Simulation summary

Crystal  Symmetry  System  Functional  Remark  Result
quartz (silicon dioxide)  P3$_2$21  Mg–B defect pair (Mg$_{\mathrm{Si}}$–B$_{\mathrm{Si}}$), charge -2, spin 1/2, about C1 symmetry, nucleus: Si with 4 O at 1.59 to 1.63 Å, 3.09 Å from the atom with the most spin  r2SCAN on HSE06 geometries  -  net spin within the atom's Voronoi cell -0.001 electrons
4H-silicon carbide  -  substitutional Cr on the Si site, 4H polytype, charge -1, spin 3/2, on the quasi-cubic site of Si, about Cs symmetry, nucleus: Cr with 4 C at 2.00 to 2.03 Å, part of the defect and with the most spin  DFT-HSE06  -  net spin within the atom's Voronoi cell 2.843 electrons; l = 0 projected spin population in the atom's PAW sphere 0.029 electrons; net p-electron spin within the atom's projector augmented-wave sphere 0.032 electrons; integrated d spin density inside the atomic PAW sphere 2.719 electrons
silicon  -  substitutional Mn, charge 0, spin 3/2, about C3v symmetry, nucleus: Si with 3 Si at 2.33 to 2.36 Å and 1 Mn at 2.48 Å, 2.48 Å from the atom with the most spin, mean of 3 alike  DD-PBE0 on HSE06 geometries  may be spin-contaminated  net spin within the atom's Voronoi cell -0.161 electrons
beta-silicon nitride  -  interstitial Fe, charge +2, spin 2, about Ci symmetry, nucleus: Si with 4 N at 1.70 to 1.77 Å, 2.84 Å from the atom with the most spin, mean of 2 alike  DD-PBE0 on HSE06 geometries  -  net spin within the atom's Voronoi cell 0.000 electrons
monoclinic hafnia  -  substitutional Fe on the Hf site, charge 0, spin 2, about C1 symmetry, nucleus: Hf with 7 O at 2.04 to 2.23 Å, 3.13 Å from the atom with the most spin  DD-PBE0 on HSE06 geometries  the ground state is unsure  net spin within the atom's Voronoi cell 0.002 electrons
IGZO  P2/m  vacancy–Si defect pair (V$_{\mathrm{Zn}}$–Si$_{\mathrm{Ga}}$), Ga and Zn ordered in rows, charge 0, spin 1/2, about C1 symmetry, nucleus: Si with 4 O at 1.62 to 1.68 Å, part of the defect, 5.26 Å from the atom with the most spin  DFT-HSE06  this charge is never the stable one  net spin within the atom's Voronoi cell 0.000 electrons
zinc-blende SiGe  F-43m  vacancy of Ge next to a vacancy of Si, an ordered alloy, charge -3, spin 1/2, about C1 symmetry, nucleus: Ge with 3 Si at 2.42 to 2.45 Å, 3.41 Å from the atom with the most spin  DFT-HSE06  sensitive to the k-mesh  net spin within the atom's Voronoi cell 0.125 electrons; l = 0 projected spin population in the atom's PAW sphere 0.031 electrons; net p-electron spin within the atom's projector augmented-wave sphere 0.048 electrons; integrated d spin density inside the atomic PAW sphere 0.001 electrons
disilicon dinitride oxide  Cmc2$_1$  Si vacancy, charge +1, spin 1/2, about C1 symmetry, nucleus: Si with 1 O at 1.62 Å and 3 N at 1.72 to 1.73 Å, 3.42 Å from the atom with the most spin  DFT-HSE06  the state is in doubt  net spin within the atom's Voronoi cell 0.001 electrons; l = 0 projected spin population in the atom's PAW sphere -0.001 electrons; net p-electron spin within the atom's projector augmented-wave sphere -0.001 electrons; integrated d spin density inside the atomic PAW sphere 0.002 electrons